Computed values

At the r²SCAN+rVV10 level, the band of the antisymmetric deformation of CH3 bonded to N (3 modes per cell) at the reacting site after the step SiMe3(NMe2) → SiMe3* + NMe2* on O-covered Mo(110) (2×1, 0.5 ML, threefold hollows) (lateral cell size 1.1 nm²) (remark: such values missed their lab check in r2SCAN+rVV10; the product may have lower forms) shows a harmonic wavenumber (intensity-weighted mean) of 1476 cm-1 and a harmonic wavenumber with D in place of H of 1058 cm-1. According to rev-vdW-DF2, the band of the antisymmetric deformation of GeH3 bonded to Si (mixed with the antisymmetric deformation of GeH3 bonded to Sn; 2 modes per cell) at the reacting site after the step Ge2H6(g) → GeH3* + GeH3* (at the two atoms of one dimer (bare Si and bare Sn)) on otherwise hydrogen-saturated 2×1 silicon (001) surface (lateral cell size 2.4 nm²) (remark: the product may have lower forms) has a harmonic wavenumber (intensity-weighted mean) of 847 cm-1. At the DFT-r2SCAN level, the C(B)–H(i) complex in boron nitride (BN) (F-43m) (charge 0, C3v symmetry, local vibrational mode: the 2nd highest of 2, a bend or wag of H across its bonds to C and N, 2-fold degenerate) shows a harmonic wavenumber of 1587 cm-1, a harmonic wavenumber (from the fewer displacements used to compare functionals) of 1592 cm-1 and a harmonic wavenumber (¹³C in place of ¹²C at the defect's C) of 1586 cm-1. According to HSE06 at r²SCAN's lattice, the Hf(La)–H(i) complex in hexagonal lanthana (charge +2, C1 symmetry, local vibrational mode: the highest of 3 found about its light atoms, mainly a stretch of O-H) (remark: rough, as the stretch pulls hard on its neighbours) has a harmonic wavenumber of 3260 cm-1. According to DFT-PBEsol, the band of the O-H stretch of weakly hydrogen-bonded OH bonded to Si (the lower in wavenumber of 2 such; one mode per cell) at the reacting site before the step O-H* + HfCp(NMe2)3 → O-Hf(NMe2)3* + CpH on hydroxylated (101) face of α-cristobalite SiO2 with 4.9 OH nm⁻² present as single silanols (lateral cell size 1.6 nm²) (remark: such values missed their lab check in r2SCAN+rVV10) has a harmonic wavenumber of 3493 cm-1. According to DFT-HSE06, the In(Ge)–F(i) complex in germanium (Ge) (at the measured lattice, charge 0, C1 but nearly Cs symmetry, local vibrational mode: the highest of 2, mainly a stretch of Ge-F) (remark: the cell may be too small) has a harmonic wavenumber (64-site cell, one k-point) of 554 cm-1. According to HSE06 at r²SCAN's lattice, the Sc(Mg)–H(i) complex in magnesium oxide (MgO) (charge 0, C3v symmetry, local vibrational mode: the highest of 2) has a harmonic wavenumber of 1942 cm-1. At the RPBE at r²SCAN's lattice level, the Sb(Si)–O(i) complex in zinc-blende Si0.5Ge0.5 (an ordered alloy, charge -1, Cs symmetry, local vibrational mode: the 2nd highest of 8) shows a harmonic wavenumber (64-site cell, one k-point) of 521 cm-1. According to PBEsol at r²SCAN's lattice, N on O's site next to a vacancy of O in cubic Sc2O3 (Ia-3) (charge -1, C1 symmetry, local vibrational mode: the only one) (remark: its lab check passed, but had no case like this; may lie within the host's longitudinal optical band) has a harmonic wavenumber of 694 cm-1. At the DFT-PBEsol level, the band of the antisymmetric C-H stretch of CH3 bonded to Si (6 modes per cell) at the reacting site after the step O-H* + SiMe3(NMe2) → O-SiMe3* + HNMe2 on a-InGaZnO4 surface at a coverage of 6.9 OH/nm² (lateral cell size 1.2 nm²) (remark: such values missed their lab check in r2SCAN+rVV10; one small patch, and a learned potential made the glass; the product may have lower forms) shows a harmonic wavenumber (intensity-weighted mean) of 3030 cm-1. At the DFT-PBEsol level, the band of the Rh-N stretch of NH2 bonded to N and Rh (mixed with the skeletal bend at NH bonded to N and two Rh; one mode per cell) at the reacting site after the step N2H4 → NHNH2* + H* (N2H4 dissociates at a bond to H) on clean Rh(111) (lateral cell size 1.0 nm²) (remark: such values missed their lab check in r2SCAN+rVV10; the product may have lower forms) shows a harmonic wavenumber of 423 cm-1. At the PBEsol at r²SCAN's lattice level, the Fe(Ga)–P(N) complex in gallium nitride (GaN) (charge -1, Cs symmetry, local vibrational mode: the 3rd highest of 3, in a phonon gap) (remark: its lab check passed, but had no case like this) shows a harmonic wavenumber of 441 cm-1.